Calculated properties

compound; system; method; remark; result
InGaZnO4 in the amorphous state; "O atom (bonded to 2 Ga and 1 Zn; 3.25 Å from the defect) at an O vacancy (charge 0; the missing O was bonded to 1 Ga and 2 Zn; nearest metals Zn at 1.6 Å, Ga at 1.7 Å, Zn at 1.8 Å, Zn at 2.7 Å and Zn at 3.3 Å)"; LAK on r²SCAN geometries; "such values missed their lab check; a learned potential made the glass"; quadrupole coupling C_Q of ¹⁷O 4.87 MHz
amorphous phase of In-Ga-Zn-O with 2:1:1 cation stoichiometry; "O atom (bonded to 3 In and 1 Ga; 3.58 Å from the defect) at interstitial H (charge -1; as a hydroxyl; nearest metals In at 2.7 Å, In at 2.8 Å, In at 2.9 Å, Ga at 2.9 Å and Ga at 2.9 Å)"; HSE06 on r²SCAN geometries; "such values missed their lab check; a learned potential made the glass; metals trap two of the electrons, and in HSE06 such forms are almost never as stable as charge +1; includes a lasting rearrangement of the glass"; quadrupole coupling C_Q of ¹⁷O 1.98 MHz
amorphous phase of In-Ga-Zn-O with 2:2:1 cation stoichiometry; O atom (bonded to 1 In, 1 Ga and 1 Zn at 1.84 to 2.09 Å), no defects, quench #5; r²SCAN with semicore states; "such values missed their lab check; a learned potential made the glass"; quadrupole coupling C_Q of ¹⁷O 4.70 MHz
amorphous phase of In-Ga-Zn-O with 10:1:1 cation stoichiometry; "O atom (bonded to 3 In; 3.67 Å from the defect) at interstitial H (charge +1; as a hydroxyl; nearest metals Zn at 2.2 Å, In at 2.6 Å, In at 2.7 Å, In at 2.8 Å and In at 2.9 Å)"; LAK on r²SCAN geometries; "such values missed their lab check; a learned potential made the glass"; quadrupole coupling C_Q of ¹⁷O -3.06 MHz
amorphous In-Zn oxide (In:Zn = 1:1); "O atom (bonded to 3 In and 1 Zn; 3.02 Å from the defect) at interstitial H (charge -1; as H on metal; nearest metals Zn at 1.6 Å, In at 2.1 Å, In at 2.3 Å, Zn at 2.6 Å and Zn at 3.1 Å)"; HSE06 on r²SCAN geometries; "such values missed their lab check; a learned potential made the glass; usually not the lowest form at this charge; includes a lasting rearrangement of the glass"; quadrupole coupling C_Q of ¹⁷O 2.06 MHz
amorphous phase of In-Ga-Zn-O with 2:1:2 cation stoichiometry; O atom (bonded to 2 In and 1 Zn at 1.89 to 2.12 Å), no defects, quench #1; r2SCAN; "such values missed their lab check; a learned potential made the glass"; "quadrupole coupling C_Q of ¹⁷O 5.67 MHz; field-gradient asymmetry η 0.79"
amorphous gallium zinc oxide with an atomic Ga:Zn ratio of 1:2; "O atom (bonded to 1 Ga and 2 Zn; 3.61 Å from the defect) at an O vacancy (charge +2; the missing O was bonded to 2 Ga and 2 Zn; nearest metals Zn at 1.6 Å, Zn at 2.1 Å, Ga at 2.4 Å, Ga at 2.9 Å and Zn at 3.1 Å)"; HSE06 on r²SCAN geometries; "such values missed their lab check; a learned potential made the glass; includes a lasting rearrangement of the glass"; quadrupole coupling C_Q of ¹⁷O 5.06 MHz
amorphous In-Ga-Zn oxide (In:Ga:Zn = 1:3:6); "O atom (bonded to 1 In, 1 Ga and 2 Zn; 2.39 Å from the defect) at an O vacancy holding one H (charge +1; as H on metal; the missing O was bonded to 2 In, 1 Ga and 1 Zn; nearest metals In at 1.8 Å, Zn at 2.2 Å, Ga at 2.2 Å, In at 2.5 Å and Zn at 3.4 Å)"; r2SCAN; "such values missed their lab check; a learned potential made the glass; includes a lasting rearrangement of the glass"; "quadrupole coupling C_Q of ¹⁷O -1.80 MHz; field-gradient asymmetry η 0.34"
amorphous phase of In-Ga-Zn-O with 4:2:3 cation stoichiometry; "O atom (bonded to 1 In, 1 Ga and 2 Zn; 3.82 Å from the defect) at interstitial H (charge +1; as a hydroxyl; nearest metals Zn at 2.4 Å, Zn at 2.5 Å, Zn at 2.6 Å, In at 2.8 Å and In at 3.6 Å)"; r2SCAN; "such values missed their lab check; a learned potential made the glass; includes a lasting rearrangement of the glass"; "quadrupole coupling C_Q of ¹⁷O -1.32 MHz; field-gradient asymmetry η 0.87"
amorphous gallium zinc oxide with an atomic Ga:Zn ratio of 2:1; O atom (bonded to 2 Ga and 1 Zn at 1.85 to 1.99 Å), no defects, quench #2; HSE06 on r²SCAN geometries; "such values missed their lab check; a learned potential made the glass"; quadrupole coupling C_Q of ¹⁷O 5.54 MHz
amorphous indium gallium oxide with an atomic In:Ga ratio of 3:1; "O atom (bonded to 2 In and 1 Ga; to 3 In and 1 Ga without the defect; 2.86 Å from the defect) at interstitial H (charge -1; as H on metal; nearest metals In at 1.8 Å, In at 1.9 Å, Ga at 2.8 Å, Ga at 3.2 Å and In at 3.5 Å)"; HSE06 on r²SCAN geometries; "such values missed their lab check; a learned potential made the glass; usually not the lowest form at this charge"; quadrupole coupling C_Q of ¹⁷O 4.16 MHz
amorphous In-Ga-Zn oxide (In:Ga:Zn = 3:1:1); "O atom (bonded to 4 In; 2.82 Å from the defect) at an O vacancy (charge +2; the missing O was bonded to 3 In and 1 Ga; nearest metals Ga at 2.1 Å, In at 2.5 Å, In at 2.5 Å, In at 2.7 Å and In at 3.3 Å)"; LAK on r²SCAN geometries; "such values missed their lab check; a learned potential made the glass"; quadrupole coupling C_Q of ¹⁷O 3.38 MHz
amorphous In-Ga-Zn oxide (In:Ga:Zn = 1:3:2); "O atom (bonded to 2 In, 1 Ga and 1 Zn; 3.51 Å from the defect) at interstitial H (charge -1; as H on metal; nearest metals In at 1.7 Å, Zn at 1.9 Å, Ga at 2.3 Å, Ga at 2.9 Å and In at 3.3 Å)"; LAK on r²SCAN geometries; "such values missed their lab check; a learned potential made the glass; usually not the lowest form at this charge"; quadrupole coupling C_Q of ¹⁷O -2.67 MHz
amorphous phase of In-Ga-Zn-O with 1:1:4 cation stoichiometry; "O atom (bonded to 1 In and 3 Zn; 3.12 Å from the defect) at an O vacancy (charge 0; the missing O was bonded to 4 Zn; nearest metals Zn at 1.5 Å, Zn at 1.8 Å, Zn at 1.9 Å, Zn at 2.8 Å and Zn at 3.3 Å)"; r2SCAN; "such values missed their lab check; a learned potential made the glass; the sign means little, as η is near 1"; "quadrupole coupling C_Q of ¹⁷O -3.99 MHz; field-gradient asymmetry η 0.91"
amorphous In-Ga-Zn oxide (In:Ga:Zn = 1:2:1); "O atom (bonded to 2 In and 1 Ga; 2.99 Å from the defect) at an O vacancy holding one H (charge +1; as H on metal; the missing O was bonded to 2 In and 1 Ga; nearest metals In at 2.0 Å, In at 2.1 Å, Ga at 3.0 Å, In at 3.3 Å and Zn at 3.3 Å)"; r2SCAN; "such values missed their lab check; a learned potential made the glass"; "quadrupole coupling C_Q of ¹⁷O 6.23 MHz; field-gradient asymmetry η 0.59"
amorphous In-Zn oxide (In:Zn = 1:2); "O atom (bonded to 1 In and 3 Zn; 2.93 Å from the defect) at an O vacancy holding two H (charge +2; as one H on metal and a hydroxyl; the missing O was bonded to 2 In and 2 Zn; nearest metals Zn at 1.9 Å, In at 2.0 Å, In at 2.3 Å, Zn at 3.0 Å and Zn at 3.5 Å)"; HSE06 on r²SCAN geometries; "such values missed their lab check; a learned potential made the glass"; quadrupole coupling C_Q of ¹⁷O 2.59 MHz